DFT results

In the lab, GaSb (cubic, F-43m) shows an electron affinity of 4.06 eV (300 K). With DFT-PBEsol, we obtain for a (10-10) slab of wurtzite GaSb (space group P6<sub>3</sub>mc) (d<sub>slab</sub> = 3.8 Å) an electron affinity of 3.80 eV.

Calculations on a (11-20) slab of Al<sub>2</sub>InSb<sub>3</sub> (space group P3m1) (d<sub>slab</sub> = 4.4 Å) with DFT-PBE yield an electron affinity of 3.67 eV.

Calculations on the (11-20) surface of InGaAlAs3 (space group P3m1) (10.3 Å film) with HSEsol yield an electron affinity of 4.16 eV.

As measured, GeTe (R3m) has an electron affinity of 4.2 eV (2e+20 carriers per cm³, from Al-Al2O3-GeTe junction, tunnelling). With DFT (LDA), we obtain for the (11-20) surface of alpha-GeTe (space group R3m) (8.4 Å film) an electron affinity of 4.20 eV.